[DFT-PBE] CuInSe2 (space group Pmn21): energy relative to the I-42d order = 46.80 meV/atom
[revPBE] lithium gallium selenide (space group Cm) (remark: doubtful: it includes the strain energy of another functional's geometry): energy relative to the I-42d order = 101.6 meV/atom